{"formula": "Zn4PS2Br", "sg": "I-4", "xc": "HSE06", "volume per atom [Å3/atom]": 22}
{"formula": "Ti2Nb4N3Cl5F", "sg": "Cm", "case": "scheme: MBD-FI, parts: layers", "xc": "HSE06 without dispersion (on r2SCAN+D4's structures)", "exfoliation energy (HSE06, no vdW correction) [meV/Å²]": -2.0}
{"formula": "LaPt3Be2", "sg": "P6/mmm", "case": "neutral Pt vacancy", "xc": "PBEsol", "net magnetic moment of the vacancy supercell relative to the pristine supercell [μ_B]": 0.00}
{"formula": "Ni3CuAl3Si", "sg": "R3", "xc": "r2SCAN", "enthalpy of formation [eV/atom]": -0.5}
{"formula": "As4S4", "sg": "C2/c", "xc": "r2SCAN+rVV10", "crystal density [g/cm³]": 3.54, "decomposition energy (negative if stable) [meV/atom]": -8, "cohesive energy (E_coh) [eV/atom]": 3.23, "measured": "As4S4 (realgar, P21/c): density 3.56 g/cm³"}
{"formula": "K2MgNiSi2O7", "sg": "P312", "case": "(10-11) surface plane", "xc": "r2SCAN+U", "surface energy σ [J/m^2]": 0.8}
{"formula": "Zr4ON3", "sg": "Pm-3m", "xc": "PBEsol", "net magnetization [Bohr magnetons per atom]": 0.0}
{"formula": "ZnAl2SeS3", "sg": "Pnma", "case": "phosphorus replacing sulfur", "xc": "the study of a defect (r2SCAN+rVV10, against HSE06's band edges, with one trapped carrier's self-interaction removed)", "formation energy of the defect with the Fermi level at mid-gap, under growth conditions that favour it [eV]": -0.15}
{"formula": "Mg16Sb8N23H", "sg": "P1", "xc": "r2SCANh", "crystal density [g/cm³]": 4.35}
{"formula": "BiAsS4", "sg": "P4/n", "xc": "HSE06+D3", "enthalpy of formation [eV/atom]": -0.1}
{"formula": "BN", "sg": "F-43m", "xc": "r2SCANh", "theoretical E_gap [eV]": 5.8, "measured": "band gap 6.36 eV (cubic, indirect)"}
{"formula": "LiTa5O13", "sg": "Pmc2_1", "xc": "r2SCAN", "crystal density [g/cm³]": 8.37, "decomposition energy (negative if stable) [meV/atom]": 18, "cohesive energy (E_coh) [eV/atom]": 7.16}
{"formula": "AlGeS3", "sg": "R-3", "xc": "HSE06", "theoretical minimum vertical gap between the valence and conduction bands [eV]": 3.01}
{"formula": "Lu2SiO5", "sg": "P21/c", "case": "(10-2) surface", "xc": "r2SCAN", "surface energy σ [J/m^2]": 0.9}
{"formula": "MgZnO2", "sg": "I41/amd", "xc": "r2SCAN+rVV10", "enthalpy of formation [eV/atom]": -2.3}
{"formula": "Zr2O2SeS", "sg": "P4mm", "xc": "r2SCAN+rVV10", "crystal density [g/cm³]": 5.66, "cohesive energy (E_coh) [eV/atom]": 6.63}
{"formula": "ordered NbPtIn0.75Ga0.25", "sg": "P-43m", "xc": "r2SCAN+rVV10", "incompressibility [GPa]": 173}
{"formula": "Tl2ThTe3", "sg": "C2/m", "case": "(001) surface plane", "xc": "r2SCAN", "surface energy σ [J/m^2]": 0.2}
{"formula": "Ba11Ir4O24", "sg": "I41/a", "xc": "r2SCAN", "volume per atom [Å3/atom]": 16}
{"formula": "NiGe2O6", "sg": "P4_2/mnm", "xc": "r2SCAN", "incompressibility [GPa]": 251}
{"formula": "Cr2O3", "sg": "Pbcn", "case": "(100) surface plane", "xc": "r2SCAN", "remark": "on (100), next to Cr and O", "r2SCAN E_act for surface dissociation of H2 (gas-phase initial state) [eV]": 0.34, "dissociation barrier of adsorbed H2 (r2SCAN) [eV]": 0.60, "r2SCAN transition-state energy for H2 dissociation [eV]": 0.34, "E_ads(dissociated H2, adjacent fragments, r2SCAN) [eV]": -0.09}
{"formula": "Bi2ZnO4", "sg": "Ccce", "xc": "r2SCAN+D4", "crystal density [g/cm³]": 8.22}
{"formula": "Ba2Si3O8", "sg": "P2_1", "xc": "HSE06", "theoretical minimum vertical gap between the valence and conduction bands [eV]": 6.28, "theoretical band gap with SOC [eV]": 6.28}
{"formula": "ScCo2Si", "sg": "Cmcm", "xc": "r2SCAN", "incompressibility [GPa]": 133}
{"formula": "LiZn8Be6AlS16", "sg": "P1", "xc": "r2SCAN+rVV10", "enthalpy of formation [eV/atom]": -1.1}
{"formula": "Hf2Zr2Pb3B3", "sg": "P3m1", "xc": "r2SCAN", "enthalpy of formation [eV/atom]": -0.5}
{"formula": "ordered Cs2Li2CuGaSe2.5S1.5", "sg": "C2", "xc": "DD-RSH-CAM with spin-orbit coupling", "theoretical E_gap [eV]": 3.8}
{"formula": "Ba6Sn7S20", "sg": "C2/c", "xc": "r2SCAN+rVV10", "shear modulus of elasticity [GPa]": 18, "Young modulus [GPa]": 46}
{"formula": "Mg2TaRu", "sg": "P4/nmm", "xc": "r2SCAN", "volume per atom [Å3/atom]": 18}
{"formula": "Pb2LuTaO6", "sg": "R3", "xc": "r2SCAN+rVV10", "shear modulus of elasticity [GPa]": 47, "Young modulus [GPa]": 125}
{"formula": "Y2Al2C3", "sg": "R-3m", "xc": "HSE06", "theoretical minimum vertical gap between the valence and conduction bands [eV]": 0.63, "theoretical band gap with SOC [eV]": 0.24}
{"formula": "AgInSi2O6", "sg": "C2/c", "case": "(110) surface plane", "xc": "r2SCAN", "surface energy σ [J/m^2]": 1.0}